Simulation summary

compound, symmetry, case, theory, result
tetragonal Ge5Si, I-4m2, "(100)-oriented surface, H-terminated 4.0 Å slab", PBEsol, surface energy relative to the bulk and H2 molecules 0.317 J/m²
tetragonal N5NbTi4, I4/m, -, PET-MAD-S 1.6 (machine-learned potential), volume 9.8 Å³ per atom
monoclinic AlGa4InN6, Cm, -, PET-MAD-S 1.6 (machine-learned potential), bulk modulus 184 GPa
orthorhombic Cu2NiSn, Pmn2_1, "(100)-oriented surface, 6.4 Å thick film", PBE, work function 4.51 eV